First-principles data

| Compound | Symmetry | Theory | Shear modulus [GPa] | Modulus of elasticity [GPa] | experimental value |
|---|---|---|---|---|---|
| FeAl2O4 | I41/amd | r²SCAN+U | 86 | 226 | FeAl2O4 (hercynite, spinel, Fd-3m): shear modulus 84.5 GPa (single crystal, 298 K) |
| BaLaScZrO6 | Pc | r²SCAN | 80 | 205 | - |
| La2W2O9 | P-1 | r²SCAN | 43 | 112 | - |
| SrMoO4 (strontium molybdate) | P21/c | r²SCAN+U | 24 | 63 | SrMoO4 (I41/a): shear modulus 33 GPa, Young's modulus 87 GPa |
| VO (vanadium monoxide) | C2/m | r²SCAN+U | 109 | 269 | - |
| Sc6OsTe2 | P-62m | r²SCAN+rVV10 | 22 | 61 | - |
| Ag2Ni3Mn3FePd(AsO4)2(PO4)4 | C2 | r²SCAN | 45 | 120 | - |
| Sc2RhIr | P4/mmm | PBEsol | 67 | 177 | - |
| beta-platinum dioxide | - | r²SCAN | 99 | 261 | - |
| Rh2WO6 | P312 | r²SCAN+U | 104 | 271 | - |
| Ta3SiN4 | Pm-3m | r²SCAN | 91 | 247 | - |
| Ra3GaN3 | Pnma | r²SCAN | 14 | 36 | - |